First-principles data

- BaSnO3 [Pnma]: DFT-r2SCAN average net Bader charge per Ba atom 1.62 e, average net Bader charge per Sn atom 2.39 e, average net Bader charge per O atom -1.34 e